Calculated properties

PBE+U predicts that HgNiF4 [P21/c, no. 14] has a mean atomic volume of 14.4 Å³ per atom.
DFT-r2SCAN gives H2HgSnO4 [Pmc21, no. 26] (-1% biaxial strain in the (001) plane) a mean atomic volume of 11.0 Å³ per atom.
rev-vdW-DF2 gives VPt2Si3 [Pmc21, no. 26] a mean atomic volume of 14.5 Å³ per atom.
DFT-PBE predicts that Na2ClBr [P4/mmm] has a mean atomic volume of 23.7 Å³ per atom.